{"formula": "VReSe4", "sg": "P-6m2", "case": "at 4.5 GPa", "xc": "rev-vdW-DF2", "volumetric strain [%]": -8.453}